DFT results

Task: estimate the PBEsol+U+V (U and V by linear response) result for Sc6WO12 (space group R-3) (element: W).
Answer: PBEsol+U+V max. site moment 0.00 Bohr magnetons

Q: What does DFT-HSE06 give for BiInGeO6 (space group P312)?
A: The calculated lowest direct bandgap is 2.24 eV.